Formula & Space group & Functional & Result \\
\hline
W₅Mo₃Se₈S₁₆ & C2 & HSE06+D3 & atomic volume 22 Å³/atom \\
Pb₂Mn₅O₁₂ & C2/m & r2SCAN+U+rVV10 & maximum local magnetic moment 2.67 Bohr magnetons; magnetization 0.00 T; energy of the lowest non-ferromagnetic order relative to the ferromagnetic state -1 meV per magnetic atom \\
half-Heusler ZrPtSn & - & r2SCAN+rVV10 & net magnetization 0.0 μB per atom \\
Nb₂Ni₃Si & P4₃32 & DFT-r2SCAN & G 119 GPa; Young's modulus 304 GPa \\